Formula, Case, Method, Remark, Smallest bond length d(Hf–O) [Å], Distance from Hf to its farthest bonded O neighbor [Å], Hf–O bond length to the adsorbate [Å]
am-HfO2 with a surface OH concentration of 6.7 per nm², "surface Hf atom (bonded to 6 O, and to O of the adsorbate; 3.0 Å below the adsorbate-free surface's top heavy atom) beside the adsorbed product of the step O-Hf(C5H5)(NMe2)2* + H2O → O-Hf(C5H5)(NMe2)(OH)* + HNMe2 (earlier: HfCp(NMe2)3 binds at O-H and loses NMe2 as HNMe2), coverage 0.84 per nm²", r2SCAN+rVV10, "one small patch, and a learned potential made the glass; the product may have lower forms", 2.08, 2.28, 2.17